Within r2SCAN, Li2RaGeSe4 (space group I-42m) is found to have a heat of formation of -1.32 eV per atom.

a (010)-oriented ZnCd4SeTe4 surface (space group Cm) (8.9 Å thick) was studied in HSE06, where its CBM depth below vacuum equals 3.62 eV.

Zn-site Ti in ZnTe (space group P6422) (1 in every 12 substituted) was studied in SevenNet-0 (machine-learned potential), where its ΔE_sub equals -0.28 eV.

Within r2SCAN, a neutral Zn-on-Hf antisite defect (18-fold site) in Zn9Cu2Hf3 (space group C2/m) (28-atom supercell) is found to have a mean outward relaxation of the nearest neighbours around the defect of 0.003 angstrom and a maximum host-atom displacement of 0.057 angstrom.

Sn2ZnAu3Sc3 (space group Amm2) was studied in PET-MAD-S 1.6 (machine-learned potential), where its Debye temperature (elastic) equals 201.3 K.

Within rVV10, a 2D sheet of tetragonal antiperovskite Li2HOCl (2 layers thick) (remark: doubtful) is found to have a CBM depth below vacuum of 8.32 eV.

a (010)-oriented NiHf2GeSi surface (space group C2/m) (7.7 Å thick) was studied in PBEsol, where its γ_surf equals 2.46 J/m².

Within HSE06, the (100) surface of HgZn2Te3 (space group I-4m2) (4.4 Å film) is found to have an E_vac − E_VBM of 5.61 eV.